Q: What does r²SCAN give for a neutral W vacancy in Y6WO12 (R-3)?
A: The net magnetic moment of the vacancy supercell relative to the pristine supercell is 0.00 μB.

Task: estimate the r²SCAN result for the point defect V(Ru)⁰ in Ru₇Ta (#187).
Answer: net magnetic moment of the vacancy supercell relative to the pristine supercell 0.00 μB

Q: What does r²SCAN give for the point defect V(C)⁰ in CTaZr (#216)?
A: The net magnetic moment of the vacancy supercell relative to the pristine supercell is 0.00 μB.

Q: What does r²SCAN give for the point defect V(O)⁰ in AgO₇PbRu₂ (#74)?
A: The net magnetic moment of the vacancy supercell relative to the pristine supercell is 0.91 μB.

Q: What does HSE give for the point defect V(O)⁰ in AsInO₆Si (#5)?
A: The net magnetic moment of the vacancy supercell relative to the pristine supercell is 0.00 μB.

Q: What does r²SCAN give for the point defect V(O)⁰ in BiIr₃O₁₁Pb₂ (#201)?
A: The net magnetic moment of the vacancy supercell relative to the pristine supercell is 0.14 μB.

Task: estimate the r²SCAN result for a neutral N vacancy in Mn10AlSi9N20 (P1).
Answer: net magnetic moment of the vacancy supercell relative to the pristine supercell -1 μB

Q: What does r²SCAN give for a neutral N vacancy in Li7YZr2N6 (P-31m)?
A: The net magnetic moment of the vacancy supercell relative to the pristine supercell is 0.00 μB.

Task: estimate the r²SCAN result for the point defect V(O)⁰ in CuLiO₈Pr₄ (#65) (remark: unsure; 4f moments left out).
Answer: net magnetic moment of the vacancy supercell relative to the pristine supercell 0.00 μB

Task: estimate the r²SCAN result for a neutral Te vacancy in 2H-MoTe2 (P63/mmc).
Answer: net magnetic moment of the vacancy supercell relative to the pristine supercell 0.00 μB

Q: What does r²SCAN give for the point defect V(N)⁰ in N₂ScY (#33)?
A: The net magnetic moment of the vacancy supercell relative to the pristine supercell is 0.00 μB.

Task: estimate the r²SCAN result for a neutral O vacancy in Nb24O25 (P4/mmm).
Answer: net magnetic moment of the vacancy supercell relative to the pristine supercell 0.00 μB

Task: estimate the r²SCAN result for the point defect V(O)⁰ in MnO₆Ta₃ (#71).
Answer: net magnetic moment of the vacancy supercell relative to the pristine supercell 0.32 μB

Q: What does r²SCAN give for the point defect V(Ni)⁰ in Ni₂Pt (#141)?
A: The net magnetic moment of the vacancy supercell relative to the pristine supercell is -0.73 μB.

Task: estimate the r²SCAN result for a neutral Zr vacancy in ZrNiBi (F-43m).
Answer: net magnetic moment of the vacancy supercell relative to the pristine supercell 0.00 μB

Q: What does r²SCAN give for the point defect V(Ga)⁰ in GaH₃Rb (#14)?
A: The net magnetic moment of the vacancy supercell relative to the pristine supercell is 1 μB.

Q: What does r2SCAN+rVV10 give for the point defect V(Cd)⁰ in ordered Cd₀.₅Zn₀.₅P₂ (#76)?
A: The net magnetic moment of the vacancy supercell relative to the pristine supercell is 2 μB.

Task: estimate the r²SCAN result for the point defect V(Cu)⁰ in AsCu₁₂S₁₆Sb₃ (#38).
Answer: net magnetic moment of the vacancy supercell relative to the pristine supercell 0.00 μB

Task: estimate the r²SCAN result for the point defect V(Cu)⁰ in Cs₆Cu₃FeS₈Se₄Ta₂ (#70).
Answer: net magnetic moment of the vacancy supercell relative to the pristine supercell -0.95 μB

Q: What does r2SCAN+U give for a neutral Ni vacancy in NiAlO(AsO4) (P-1)?
A: The net magnetic moment of the vacancy supercell relative to the pristine supercell is 2 μB.

Q: What does r²SCAN give for a neutral Zn vacancy in zinc-blende ZnS (F-43m)?
A: The net magnetic moment of the vacancy supercell relative to the pristine supercell is 1.57 μB.

Task: estimate the r2SCAN+U result for the point defect V(O)⁰ in Ca₂HfO₆Ti (#146).
Answer: net magnetic moment of the vacancy supercell relative to the pristine supercell 0.00 μB

Task: estimate the r2SCAN+rVV10 result for the point defect V(In)⁰ in InNaS₂ (#166).
Answer: net magnetic moment of the vacancy supercell relative to the pristine supercell 1 μB

Q: What does r²SCAN give for the point defect V(Ga)⁰ in GaMgRh₂ (#194)?
A: The net magnetic moment of the vacancy supercell relative to the pristine supercell is 0.00 μB.

Q: What does r2SCAN+rVV10 give for the point defect V(Bi)⁰ in Bi₃OTe₃ (#176)?
A: The net magnetic moment of the vacancy supercell relative to the pristine supercell is 0.00 μB.

Task: estimate the r²SCAN result for the point defect V(O)⁰ in Ba₂TiGe₂O₈ (barium titanium germanate) (#100).
Answer: net magnetic moment of the vacancy supercell relative to the pristine supercell 0.00 μB

Task: estimate the r2SCAN+rVV10 result for the point defect V(Te)⁰ in CdMn₃Te₄ (#215).
Answer: net magnetic moment of the vacancy supercell relative to the pristine supercell 0.00 μB

Task: estimate the r²SCAN result for the point defect V(O)⁰ in Al₃Ga₂LiO₈ (#212).
Answer: net magnetic moment of the vacancy supercell relative to the pristine supercell 0.00 μB

Task: estimate the r²SCAN result for the point defect V(N)⁰ in MoN₆Ti₅ (#123).
Answer: net magnetic moment of the vacancy supercell relative to the pristine supercell 0.00 μB

Task: estimate the r2SCAN+rVV10 result for a neutral Zn vacancy in Zn4Be12Se15 (I-43m).
Answer: net magnetic moment of the vacancy supercell relative to the pristine supercell 0.00 μB

Task: estimate the r2SCAN+rVV10 result for a neutral Te vacancy in Ca2MgCdAs2Te (R3m).
Answer: net magnetic moment of the vacancy supercell relative to the pristine supercell 0.00 μB

Task: estimate the r2SCAN+U result for the point defect V(O)⁰ in AlK₂MnO₄ (#82).
Answer: net magnetic moment of the vacancy supercell relative to the pristine supercell 0.00 μB